DFT results

1. reaction NiCp(NO)(g) + 2 SiH4(g) → NiSi2(s) + CpH(g) + 7/2 H2(g) + NO(g): RPBE//rev-vdW-DF2 (remark: this method missed its lab check, putting depositions too far uphill) ΔE_elec of reaction 0.04 eV, thermodynamic driving force as ΔG of reaction at 200 °C, each gas at 1 bar -1.44 eV, thermodynamic driving force as ΔG of reaction at 300 °C, each gas at 1 bar -1.73 eV, thermodynamic driving force as ΔG of reaction at 400 °C, each gas at 1 bar -2.02 eV
2. HfO₂ in the polar orthorhombic Pca2_1 structure with Y replacing 6.25% and Sc replacing 6.25% of the cations, charge-balanced by vacancies on 3.12% of the O sites, stress-free, one quasi-random Hf28Y2Sc2O62 cell, single domain, axis 1 the long one and 3 along the polarization as counted from fluorite: HSE (remark: not checked against measurements) elastic tensor component C44 83 GPa, elastic tensor component C55 72 GPa, elastic tensor component C66 108 GPa
3. NiAl(110) / TaN(0001) (WC type, Ta-terminated) coincidence interface containing interstitial F, one solute atom per 1.51 nm², matched at 13:20 surface cells, rotated by 16.1°, TaN strained by 1.5% and -0.6%: RPBE (remark: the same calculation in r2SCAN missed its lab check; an idealized interface, with no sites tried inside the TaN; the conductor would break within itself first) free-surface minus interface segregation energy per solute atom (Rice-Wang, negative = embrittling), with the solute on the TaN fracture surface -3.52 eV
4. elementary step CH₃CH₂OH* + * → CH₃CH₂O* + H* on W(110): harmonic transition-state theory on RPBE//rev-vdW-DF2 log10 k_fwd (s⁻¹) at 200 °C 9.4, log10 k_fwd (s⁻¹) at 300 °C 10.0, log10 k_fwd (s⁻¹) at 400 °C 10.4, log10 of the reverse reaction rate per site in s⁻¹ at unit coverages and 300 °C -1.1, log10 of the reactive sticking coefficient at 300 °C -4.4
5. H atom transfer from adsorbed CH₂CCHCCH₂ to the Al-terminated θ-CuAl₂(001) surface, leaving CH₂CCHCCH*: harmonic transition-state theory on r2SCAN+rVV10//rev-vdW-DF2 (remark: the same calculation in rev-vdW-DF2 missed its lab check on barriers) log10 k_fwd (s⁻¹) at 200 °C 2.0, log10 k_fwd (s⁻¹) at 300 °C 3.9, log10 k_fwd (s⁻¹) at 400 °C 5.3, log10 of the reverse reaction rate per site in s⁻¹ at unit coverages and 300 °C 9.2
6. TiCpCl2 adsorbed on Si-terminated TiSi(210) (axes b < c < a): rev-vdW-DF2 (remark: this method missed its lab check) formation energy ΔE_f with respect to solid titanium and gaseous CH₄, HCl and H₂ 0.01 eV
7. alpha-Al₂O₃ in No. 167, F_O-Hᵢ, charge +1, spin 1/2, about C1 symmetry, nucleus: O with 4 Al at 1.87 to 1.97 Å and 1 H at 2.06 Å, 2.06 Å from the atom with the most spin: r2SCAN on HSE06 geometries (remark: this charge is never the stable one) C_Q(¹⁷O) 2.13 MHz, site spin magnetisation (Voronoi-cell integration) 0.048 electrons
8. (O₂)_i in low-density a-InGaZnO₄ (ρ = 5.53 g cm⁻³), at a site beside a void where it rests at charge 0 as a triplet O2 molecule, with O bonded to no metal, and O bonded to no metal: r²SCAN (remark: a learned potential made the glass; not checked against measurements, and a related check on crystals missed; one site in one model; includes a lasting rearrangement of the glass) E_c − ε(0/2−) 0.54 eV, E_c − ε(0/−) 0.85 eV, E_c − ε(−/2−) 0.23 eV